DFT results

Crystal & Space group & Case & Functional & Remark & Copper interstitial migration energy along the most favorable pathway (HSE06) [eV] \\
\hline
yttrium oxyorthogermanate & C2/c & ion: Cu, by: interstitial, directions: 1 & HSE06 (on a learned potential's structures, which DFT didn't relax again where its forces were small, with any size correction from that potential's own relaxations, and in HSE06's lattice) & - & 0.72 \\
calcite-type scandium orthoborate & - & ion: Cu, by: interstitial, directions: 1 & a search for hops corrected in HSE06 (with a learned potential, which alone relaxed some or all structures) & - & 0.47 \\
pyrochlore Pt$_2$In$_2$O$_7$ & - & ion: Cu, by: interstitial, directions: 1 & a search for hops corrected in HSE06 (with a learned potential, which alone relaxed some or all structures) & - & 1.97 \\
SrTa2O6 & Pnma & ion: Cu, by: interstitial, directions: 1 & HSE06 (on a learned potential's structures, which DFT didn't relax again where its forces were small, with any size correction from that potential's own relaxations, and in HSE06's lattice) & - & 0.73 \\
MgZn$_6$O$_7$ & R3 & ion: Cu, by: interstitial, directions: 1 & HSE06 (on a learned potential's structures, which DFT didn't relax again where its forces were small, with any size correction from that potential's own relaxations, and in HSE06's lattice) & - & 0.93 \\
hafnium titanate & P2$_1$/c & ion: Cu, by: interstitial, directions: 1 & a search for hops corrected in HSE06 (with a learned potential, which alone relaxed some or all structures) & - & 1.54 \\
Dy2Ge2O7 & Fd-3m & ion: Cu, by: interstitial, directions: 1 & a search for hops corrected in HSE06 (with a learned potential, which alone relaxed some or all structures) & - & 2.04 \\
monoclinic LuAM & - & - & a search for hops corrected in HSE06 (with a learned potential, which alone relaxed some or all structures) & - & 0.3 \\
norbergite-type Al$_3$BO$_6$ & - & ion: Cu, by: interstitial, directions: 1 & HSE06 (on a learned potential's structures, which DFT didn't relax again where its forces were small, with any size correction from that potential's own relaxations, and in HSE06's lattice) & - & 1.44 \\
Gd$_5$Ru$_2$O$_{12}$ & C2/m & - & a search for hops corrected in HSE06 (with a learned potential, which alone relaxed some or all structures) & - & 1.92 \\
beryllium chromite & Pnma & ion: Cu, by: interstitial, directions: 1 & HSE06 (on a learned potential's structures, which DFT didn't relax again where its forces were small, with any size correction from that potential's own relaxations, and in HSE06's lattice) & - & 1.61 \\
Sc$_2$GeO$_5$ & C2/c & - & HSE06 (on a learned potential's structures, which DFT didn't relax again where its forces were small, with any size correction from that potential's own relaxations, and in HSE06's lattice) & - & 0.96 \\
cadmium niobate & I$\bar{4}$2d & ion: Cu, by: interstitial, directions: 1 & a search for hops corrected in HSE06 (with a learned potential, which alone relaxed some or all structures) & here with no correction for the supercell's size & 1.64 \\
barium yttrium oxide & Pnma & ion: Cu, by: interstitial, directions: 1 & a search for hops corrected in HSE06 (with a learned potential, which alone relaxed some or all structures) & - & 0.82 \\
nickel orthovanadate & R$\bar{3}$m & ion: Cu, by: interstitial, directions: 1 & a search for hops corrected in HSE06 (with a learned potential, which alone relaxed some or all structures) & - & 3.11 \\
GaMoO3 & R-3 & ion: Cu, by: interstitial, directions: 1 & a search for hops corrected in HSE06 (with a learned potential, which alone relaxed some or all structures) & here with no correction for the supercell's size & 1.41 \\